First-principles data

r2SCAN+rVV10 gives Cl4CsTl3 (Cmmm) a hole effective mass along the b axis of 0.54 m_e, a hole mass parallel to the c-axis of 0.55 m_e and a hole effective mass along a of 0.56 m_e.
r2SCAN+rVV10 predicts that hexagonal antiperovskite Ba3SbN (P63/mmc) has a per-atom electron population of the occupied N(2p) states of 4.7 and a VBM-referenced center of mass of the occupied N 2p partial DOS of -1.23 eV.
r2SCAN predicts that SrZnGe3 (I4mm) has a bare Drude plasma energy of 6.44 eV, a lowest bare plasma energy over all polarisations of 2.26 eV, a lowest plasmon frequency of 13.61 eV, a solar absorptance of an opaque sample of 38 %, a light transmittance τv of a 10 nm layer of 25 % and a spectral width of the hyperbolic regime of 0.86 eV.
HSE06 gives F5KSi (Imm2) a theoretical smallest direct band-gap energy Eg,dir of 9.05 eV and a theoretical band gap with SOC of 9.05 eV.